Compound; Symmetry; Method; Formation energy per atom [eV/atom]
Ta3GaC2; #194; r2SCAN; -0.67